With r2SCAN meta-GGA, we obtain for hcp iron (remark: doubtful) a softest optical mode frequency at q = 0 (negative if unstable) of 240.9 cm-1.
With DFT (PBEsol), we obtain for cubic antiperovskite Na3OCl a softest optical mode frequency at q = 0 (negative if unstable) of 75.60 cm-1, a one-third of the trace of the high-frequency dielectric tensor of 2.933, a direction-averaged n(0) of 1.713 and a signed birefringence (nε − nω) of 0.000.
With PET-OMat-S (machine-learned potential), we obtain for tetragonal manganese tantalum niobium oxide (MnTaNbO6) (P4_2nm) a softest optical mode frequency at q = 0 (negative if unstable) of -44.50 cm-1.
Calculations on cubic Li-Mg-In compound Li2MgIn (Fm-3m) with PET-MAD-S 1.6 (machine-learned potential) yield a softest optical mode frequency at q = 0 (negative if unstable) of 141.1 cm-1.